Simulation summary

Crystal; Symmetry; Functional; Result
Lu1 Ni2 O4; Fd-3m, no. 227; DFT-r2SCAN; net spin moment 0.43 μB per atom
ordered ZnTe0.25Se0.75; I-42m, no. 121; r2SCAN+rVV10; bulk modulus K 63 GPa